Calculated properties

With hybrid DFT (HSE06), we obtain for LaPd2Si in R-3m (on the lattice of LaPd2Ga) a density of states N(E) averaged over approximately E_F ± 0.2 eV of 0.522 states/eV per atom and an average Fermi velocity of 5.787 10⁵ m/s.
With PBEsol+SOC, we obtain for Ca2 La1 O3 in P-3m1, #164 a density of states N(E) averaged over approximately E_F ± 0.2 eV of 0.213 states/eV per atom.
Calculations on O2 Ru2 S4 Sr1 in C2, #5 with r2SCAN+SOC yield a density of states N(E) averaged over approximately E_F ± 0.2 eV of 0.482 states/eV per atom.
With DFT (PBEsol), we obtain for B1 Ca1 Ni3 in P4mm, #99 a density of states N(E) averaged over approximately E_F ± 0.2 eV of 0.495 states/eV per atom, a Hill-averaged shear modulus G_H of 51.82 GPa, a Hill-averaged Young's modulus of 138.9 GPa, an elastic stiffness coefficient c11 of 223.4 GPa, an elastic stiffness coefficient c12 of 81.73 GPa and an elastic stiffness coefficient c13 of 120.6 GPa.